Calculated properties

A neutral Lu self-interstitial (Lu$_{i}$) in lutetium fluoride (LuF$_3$) in Pm$\bar{3}$m, #221 (32-atom host supercell) was studied in N12 (remark: doubtful: the result may have an error that comes from the set-up or the analysis), where its largest spin moment on one atom equals 0.182 μB.